{"compound": "NiSi(010) slab with one Ga atom substituted at the Ni site 5.0 Å below its Ni/Si-terminated surface", "system": "b < a < c setting", "method": "RPBE on rescaled rev-vdW-DF2 geometries", "remark": "the same calculation in rev-vdW-DF2 missed its lab check on pure metals", "substitutional formation energy E_f (μ_Ga from gaseous GaH₃ minus 3/2 H₂, μ_Ni from ferromagnetic solid Ni) [eV]": 1.22}
{"compound": "an N dangling bond (backed by three Ga) with added H near the interface of Si3N4 on the polar faces of GaN", "system": "1.0 Å into the GaN from interface 2, the N face, (000-1), of GaN against Si3N4", "method": "HISS", "remark": "one site in one model; a nearby site is lower; a lower state of another sort isn't counted; a lower structure may be missing; a form with H as a separate proton is probably lower; not checked against measurements", "Eb(H) at constant q = 0 (vs. free H atom, Eb > 0 means bound) [eV]": 4.38}